D03 Ni3Sb was studied in DFT (r2SCAN), where its nearest neighbours (Ni–Ni) equals 2.54 Å and its nearest neighbours (Ni–Sb) equals 2.54 Å.
Within r2SCAN+U, ZnMnF6 [No. 163] is found to have a calculated least direct gap slope with log volume of -2.05 eV, a log moment slope with log volume of 0.05 and a hydrostatic bulk modulus of 47.6 GPa.
Within DFT (r2SCAN), LaPd4Zn2Al [No. 166] is found to have a mean Bader basin volume (La) of 22.6 Å³, a mean Bader basin volume (Pd) of 20.8 Å³, a mean Bader basin volume (Zn) of 13.3 Å³ and a mean Bader basin volume (Al) of 6.3 Å³.
C40 VSi2 was studied in DFT (r2SCAN), where its calculated band gap equals 0.00 eV. As measured, it has a band gap of 0 eV (a metal, no gap).